Computed values

According to LAK ΔSCF on r²SCAN geometries, an In atom (with a share of the trapped electrons; neighbours O at 2.12, 2.13, 2.22 and 2.25 Å; nearest metal In at 2.85 Å; 1.96 Å from the defect) at an O vacancy (charge 0; the missing O was bonded to 3 In and 1 Zn; nearest metals In at 2.0 Å, In at 2.1 Å, In at 2.5 Å, Zn at 2.8 Å and In at 3.0 Å) in a-InZnO (In:Zn = 2:1) (remark: not checked against measurements; a learned potential made the glass; it may ionize in a larger cell) has an In 3d chemical shift in binding energy, referenced to the average of all In sites in the defect-free film of -0.23 eV.
According to r²SCAN on HSE06 geometries, Si on the C site complexed with a vanadium atom occupying a Si lattice site in 4H-SiC [P63mc] (4H polytype, charge 0, spin 1/2, on the quasi-cubic site of C and the quasi-cubic site of Si, about C1 symmetry, nucleus: C with 3 Si at 1.85 to 1.86 Å and 1 V at 1.97 Å, 1.97 Å from the atom with the most spin) (remark: in a test radical the isotropic part was over 25% off the all-electron value) has a carbon-13 contact hyperfine coupling of -10.6 MHz and an anisotropic ¹³C HFC A_aniso (A∥ = A_iso + 2A_aniso) of 2.50 MHz.
According to r²SCAN with semicore states, an O atom (bonded to 3 Ga at 1.84 to 2.01 Å) in a-InGaO (In:Ga = 1:1) (defect-free, quenched sample 5) (remark: such values missed their lab check; a learned potential made the glass) has a ¹⁷O quadrupole coupling C_Q (eQV_zz/h) of 5.15 MHz.
At the r2SCAN level, an O atom (bonded to 2 In and 2 Ga; 3.29 Å from the defect) at interstitial H (charge -1; as a hydroxyl; nearest metals Ga at 2.4 Å, In at 2.6 Å, Ga at 2.7 Å, Ga at 2.8 Å and Ga at 3.1 Å) in a-InGaO (In:Ga = 1:2) (remark: such values missed their lab check; a learned potential made the glass; metals trap two of the electrons, and in HSE06 such forms are almost never as stable as charge +1; includes a lasting rearrangement of the glass) shows a ¹⁷O quadrupole coupling C_Q (eQV_zz/h) of -3.44 MHz and an EFG asymmetry parameter η of 0.62.